Computed values

Task: estimate the HSE06 result for Ca5Cd (C2/m) (remark: doubtful: it relaxed to a cell whose proportions differ from the given one's by over 8%).
Answer: volume 39.1 Å³/atom

Task: estimate the BEEF-vdW result for the uranium gold antimonide UAuSb2 (P4/nmm, No. 129) (remark: not the ground state).
Answer: volume 24.7 Å³/atom

Q: What does r2SCAN+rVV10 give for CH4N2O (Pnma, No. 62) (at a pressure of 6 GPa)?
A: The calculated band gap is 5.38 eV.

Q: What does r2SCAN give for Zr5Zn4Al intermetallic (P4/mmm, No. 123)?
A: The density is 6.675 g/cm³, the mean distance to the nearest neighbour is 2.891 Å, the lattice constant a is 3.177 Å, the lattice constant c is 18.35 Å and the mean distance from the Zr site to its first shell of neighbours is 3.009 Å.

Task: estimate the rVV10 result for C4H7N3Se2 (P2_1/c, No. 14) (remark: doubtful: the cells may differ in a second way, such as a distortion that only some of them made, so their differences needn't come from the stated change).
Answer: volume 11.7 Å³/atom

Task: estimate the HSE06 result for Cs3MoO3H3 (R3, No. 146).
Answer: electron effective mass 1.01 m_e

Task: estimate the GW (G0W0@r2SCAN) result for C10HgMn2O10 (P-1, No. 2).
Answer: calculated band gap 4.57 eV

Q: What does DD-r2SCANH give for the strontium bismuth lead oxide SrBi2PbO6 (R3, No. 146) (using the SrBi2TiO6 cell parameters)?
A: The calculated smallest direct gap is 3.521 eV and the median energy of the optical transitions is 7.581 eV.

Task: estimate the r2SCAN+D3(BJ) result for C2H12Ga2N2 (P2_1/c, No. 14) (at a pressure of 2 GPa) (remark: doubtful).
Answer: hole mass (harmonic mean over directions) 2.135 m_e

Q: What does r2SCAN give for HgGa4P4Te (R3m, No. 160)?
A: The density of states within about 0.2 eV of the Fermi level is 0.039 states/eV per atom.

Task: estimate the PBEsol result for RaCd2P2 (P-3m1).
Answer: electron effective mass 0.07 m_e

Q: What does TASK give for SeO2 (Pmc21) (at 4 GPa)?
A: The calculated smallest direct gap is 4.984 eV.

Task: estimate the mBEEF result for BaFeTeO6 (P312, No. 149).
Answer: formation energy -1.93 eV/atom

Task: estimate the r2SCAN result for Al3P2As (C2/m, No. 12) (Immm-type ordering).
Answer: density of states within about 0.4 eV of the Fermi level 0.276 states/eV per atom

Task: estimate the r2SCAN result for ordered NbAs0.5P0.5 (Cm, No. 8) (uniaxial [001] strain of +3%).
Answer: lattice constant a 12.04 Å, lattice constant b 3.366 Å, lattice constant c 10.47 Å, density 7.159 g/cm³, mean distance to the nearest neighbour 2.571 Å and shortest distance from As to its first shell of neighbours 2.603 Å

Task: estimate the PET-MAD-S 1.6 (machine-learned potential) result for SnCd4Se2Te3 (R3m, No. 160).
Answer: bulk modulus 52 GPa

Task: estimate the r2SCAN result for LiNbFeSn intermetallic (F-43m, No. 216) (-0.5% biaxial strain parallel to (001)).
Answer: calculated smallest direct gap 1.421 eV

Task: estimate the r2SCAN+rVV10 result for the platinum cobalt germanide PtCo2Ge4 (R-3m, No. 166).
Answer: density of states within about 0.2 eV of the Fermi level 0.455 states/eV per atom

Q: What does PET-OMat-S (machine-learned potential) give for Mo11Cr intermetallic (Cmmm, No. 65)?
A: The formation energy is 0.03 eV/atom.

Task: estimate the r2SCAN+rVV10 result for YInPb2O7 (Imma).
Answer: electron effective mass 0.20 m_e

Task: estimate the HSE06 result for Cu2CdSiSe2Te2 (Fmm2) (-0.75% biaxial strain in the (100) plane).
Answer: longest distance from Cu to its first shell of neighbours 2.572 Å and strain normal to the (100) plane 0.701 %

Task: estimate the PBEsol result for CuAl2O4 spinel (at a pressure of 6 GPa).
Answer: density of states within about 0.4 eV of the Fermi level 0.481 states/eV per atom, spin polarisation near the Fermi level -68.69 % and largest spin moment on one atom 0.639 μB

Task: estimate the TASK result for a two-dimensional crystal of InSiTe3 (biaxial in-plane strain ε = -1.5%).
Answer: calculated smallest direct gap 1.541 eV

Q: What does r2SCAN give for the zirconium tungsten carbide Zr3W3C5 (Cm, No. 8) (-1% biaxial strain parallel to (001))?
A: The volume is 12.4 Å³/atom.